Q: What does PBEsol give for Sc₃Co₂Si₃ in Cmcm (at 10 GPa)?
A: The longest distance from Si to its first shell of neighbours is 2.929 Å and the change in volume is -6.178 %.

Task: estimate the LDA result for ordered Ge₀.₅Si₀.₅O₂ in Pc (+1.5% biaxial strain in the (001) plane).
Answer: longest distance from Si to its first shell of neighbours 1.625 Å and strain normal to the (001) plane -0.294 %

Q: What does PBEsol give for SiCO₄ in P2 (+1.5% biaxial strain in the (001) plane)?
A: The longest distance from Si to its first shell of neighbours is 1.646 Å and the strain normal to the (001) plane is -0.829 %.

Q: What does PBEsol give for YLuSi2O7 in C2 (+1% uniaxial strain along [001])?
A: The longest distance from Si to its first shell of neighbours is 1.644 Å and the mean transverse strain is -0.333 %.

Q: What does PBEsol give for ordered Hf₀.₅Ti₀.₅Si₂ in Amm2 (+1.5% uniaxial strain along [100])?
A: The longest distance from Si to its first shell of neighbours is 2.772 Å and the mean transverse strain is -0.409 %.

Q: What does PBE give for RuCoNi₂Si₈ in Cmmm (at 4 GPa)?
A: The longest distance from Si to its first shell of neighbours is 2.907 Å and the change in volume is -2.436 %.

Task: estimate the r2SCAN result for Zr₂WTiSi₄ in Pm (-2.4% uniaxial strain along [100]).
Answer: longest distance from Si to its first shell of neighbours 2.812 Å and mean transverse strain 0.680 %

Task: estimate the LDA result for ordered NiGe₀.₅Si₀.₅ in Pmc2₁.
Answer: longest distance from Si to its first shell of neighbours 2.736 Å

Task: estimate the r2SCAN result for TiPt₂PdSi₄ in Pm (-4.5% biaxial strain in the (001) plane).
Answer: longest distance from Si to its first shell of neighbours 2.629 Å and strain normal to the (001) plane 4.677 %

Task: estimate the PBEsol result for C49-TiSi₂ (+0.75% uniaxial strain along [010]).
Answer: longest distance from Si to its first shell of neighbours 3.119 Å and mean transverse strain -0.120 %

Task: estimate the PBEsol result for GeSi₃C₃Sn in Cm (+2% uniaxial strain along [100]).
Answer: longest distance from Si to its first shell of neighbours 2.014 Å and mean transverse strain -0.416 %

Task: estimate the PBEsol result for TiGeSi in C2/c (+1.6% biaxial strain in the (001) plane).
Answer: longest distance from Si to its first shell of neighbours 2.867 Å and strain normal to the (001) plane -0.466 %

Task: estimate the PBE result for wurtzite-derived ZnSiN₂.
Answer: longest distance from Si to its first shell of neighbours 1.765 Å

Q: What does PBEsol give for CrB-type CaSi in Cmcm (at 6 GPa)?
A: The longest distance from Si to its first shell of neighbours is 2.382 Å and the change in volume is -8.457 %.

Q: What does PBE give for W₂MoSi₆ in C222 (-0.5% biaxial strain in the (001) plane)?
A: The longest distance from Si to its first shell of neighbours is 2.684 Å and the strain normal to the (001) plane is 0.332 %.

Task: estimate the PBE result for HfTaSi₄ in F222.
Answer: longest distance from Si to its first shell of neighbours 3.310 Å

Task: estimate the PBE result for ordered Zr₀.₅Ti₀.₅Si₀.₇₅Ge₀.₂₅ in Pm (+2.4% biaxial strain in the (100) plane).
Answer: longest distance from Si to its first shell of neighbours 3.012 Å and strain normal to the (100) plane -1.743 %

Q: What does PBE give for MoCr₂Si₆ in C222 (-2.4% biaxial strain in the (001) plane)?
A: The longest distance from Si to its first shell of neighbours is 2.579 Å and the strain normal to the (001) plane is 1.374 %.

Q: What does PBE give for GeSiN₂O in P2₁ (+2.25% biaxial strain in the (100) plane)?
A: The longest distance from Si to its first shell of neighbours is 1.755 Å and the strain normal to the (100) plane is -1.298 %.

Task: estimate the PBE result for Ru₂CoNiSi₈ in P2/m (at 1.5 GPa).
Answer: longest distance from Si to its first shell of neighbours 2.796 Å and change in volume -0.915 %

Task: estimate the PBEsol result for SnGe3Si2N8 in Imm2 (+2% biaxial strain in the (001) plane).
Answer: longest distance from Si to its first shell of neighbours 2.001 Å and strain normal to the (001) plane -1.895 %

Q: What does r2SCAN give for ZrTiGe2Si2 in C2 (+2% biaxial strain in the (001) plane)?
A: The longest distance from Si to its first shell of neighbours is 3.404 Å and the strain normal to the (001) plane is -0.761 %.

Q: What does r2SCAN give for ordered PdNiSi₀.₅Ge₁.₅ in Pm (-1.5% uniaxial strain along [100])?
A: The longest distance from Si to its first shell of neighbours is 2.714 Å and the mean transverse strain is 0.580 %.

Task: estimate the PBE result for orthorhombic PtSi in Pnma.
Answer: longest distance from Si to its first shell of neighbours 2.896 Å